First-principles data

| Compound | Space group | Method | Result |
|---|---|---|---|
| Au6ScZn8 | R-3 | r2SCAN | ρλ product along the least favorable axis 20.8 ×10⁻¹⁶ Ω m² |
| Fe2GdSi2 | I4/mmm | r2SCAN | ρλ product along the least favorable axis 24.2 ×10⁻¹⁶ Ω m²; current spin polarization 82 % |